Within transition-state theory on optB88-vdW//r²SCAN+rVV10 (no better than guessing on published processes), the initial uptake of tricarbonyl(1,3-cyclohexadiene)ruthenium after the inhibitor acetic acid (100 Pa; a full layer wherever it stays) on TiN(100) (bare) versus OH-terminated a-SiO2 at 4.1 per nm² (precursor at 10 Pa) (remark: r2SCAN+rVV10 missed its lab check on sticking probabilities; first steps on ideal surfaces, not a film's selectivity; one patch of a glass that a learned potential made; the slab has a lower form; this approach missed its lab check on selectivity; uptake on TiN(100) may be too low) is found to have a log10 of the uptake rate on TiN(100) over that on SiO2 at 150 °C of -30.5.